DFT results

Calculations on AuTa2S6 (C2/m) with r²SCAN+rVV10 yield an E$_{exf}$ of 22.0 meV/Å², an energy per atom required to isolate a layer from the bulk of 74 meV/atom, a Fermi-level DOS of the isolated layer of 0.22 per eV per atom, a single-layer work function Φ of 5.27 eV and a monolayer thickness between outermost atomic centers of 3.69 Å.
Calculations on monoclinic PuSc$_{2}$Cl$_{6}$ (C2/m) with r²SCAN+rVV10 yield an E$_{exf}$ of 11.8 meV/Å², an energy per atom required to isolate a layer from the bulk of 44 meV/atom and an interlayer binding energy for an energetically more favourable stacking of 13.4 meV/Å².
With r²SCAN+rVV10, we obtain for tetragonal Au$_{2}$BaF$_{12}$ (P$\bar{4}$m2) an E$_{exf}$ of 9.5 meV/Å², an energy per atom required to isolate a layer from the bulk of 24 meV/atom, a rigid-layer exfoliation energy of 11.8 meV/Å² and a monolayer ionization potential of 10.48 eV.
With r²SCAN+U+rVV10, we obtain for monoclinic FeCl$_{2}$ (ferrous chloride) (C2/m) an E$_{exf}$ of 13.1 meV/Å², an energy per atom required to isolate a layer from the bulk of 49 meV/atom, a monolayer ionization potential of 7.09 eV and a 1L electron affinity of 4.49 eV.
With r²SCAN+rVV10, we obtain for Pd2IrTe6 (P-31m) an E$_{exf}$ of 41.4 meV/Å², an energy per atom required to isolate a layer from the bulk of 193 meV/atom, a Fermi-level DOS of the isolated layer of 0.31 per eV per atom, a single-layer work function Φ of 5.04 eV and a monolayer thickness between outermost atomic centers of 2.91 Å.
Calculations on orthorhombic Ti$_{2}$IBrCl$_{2}$ (Pmn2$_{1}$) with r²SCAN+U+rVV10 yield an E$_{exf}$ of 10.5 meV/Å², an energy per atom required to isolate a layer from the bulk of 45 meV/atom and an interlayer binding energy for an energetically more favourable stacking of 11.7 meV/Å².
Calculations on trigonal SrAt$_{2}$ (strontium astatide) (P$\bar{3}$m1) with r²SCAN+rVV10 yield an E$_{exf}$ of 10.5 meV/Å², an energy per atom required to isolate a layer from the bulk of 70 meV/atom and a monolayer ionization potential of 6.63 eV.
With r²SCAN+U+rVV10, we obtain for Mn3Br7Cl (P3m1) an E$_{exf}$ of 13.3 meV/Å², an energy per atom required to isolate a layer from the bulk of 58 meV/atom, an interlayer binding energy for an energetically more favourable stacking of 13.9 meV/Å² and a Fermi-level DOS of the isolated layer of 0.50 per eV per atom.
Calculations on BiBr3 (C2/m) with r²SCAN+rVV10 yield an E$_{exf}$ of 10.8 meV/Å², an energy per atom required to isolate a layer from the bulk of 60 meV/atom and a monolayer ionization potential of 7.44 eV.
Calculations on C4H9CuNO3 (P21/c) with r²SCAN+rVV10 yield an E$_{exf}$ of 13.4 meV/Å², an energy per atom required to isolate a layer from the bulk of 13 meV/atom, a monolayer ionization potential of 4.28 eV and a 1L electron affinity of 2.42 eV.
Calculations on Ba3InGa (Cmcm) with r²SCAN+rVV10 yield an E$_{exf}$ of 37.6 meV/Å², an energy per atom required to isolate a layer from the bulk of 132 meV/atom, a Fermi-level DOS of the isolated layer of 0.70 per eV per atom, a single-layer work function Φ of 2.50 eV and a monolayer thickness between outermost atomic centers of 7.86 Å.
Calculations on rhombohedral As$_{2}$Te$_{2}$S (R$\bar{3}$m) with r²SCAN+rVV10 yield an E$_{exf}$ of 20.7 meV/Å², an energy per atom required to isolate a layer from the bulk of 55 meV/atom and a monolayer ionization potential of 5.06 eV.